Simulation summary

With r2SCAN meta-GGA, we obtain for a Ga atom (bonded to 4 O; 3.69 Å from the defect) at an O vacancy holding two H (charge 0; as two H on metals; the missing O was bonded to 2 Ga and 1 Zn; nearest metals Ga at 1.7 Å, Ga at 1.9 Å, Zn at 2.0 Å, Zn at 3.0 Å and Ga at 3.1 Å) in amorphous Ga-Zn-O with Ga:Zn = 2:1 (remark: such values missed their lab check; a learned potential made the glass) a ⁷¹Ga quadrupole coupling constant (C_Q) of -23.6 MHz and an asymmetry ηQ of the quadrupole coupling tensor of 0.13.
Calculations on a Ga atom (bonded to 4 O; 3.90 Å from the defect) at an O vacancy (charge +2; the missing O was bonded to 1 In, 1 Ga and 1 Zn; nearest metals Zn at 2.2 Å, In at 2.4 Å, Ga at 2.7 Å, Ga at 3.2 Å and Ga at 3.8 Å) in amorphous oxide with a metal composition of In:Ga:Zn = 1:4:1 with r2SCAN meta-GGA (remark: such values missed their lab check; a learned potential made the glass) yield a ⁷¹Ga quadrupole coupling constant (C_Q) of -8.6 MHz and an asymmetry ηQ of the quadrupole coupling tensor of 0.61.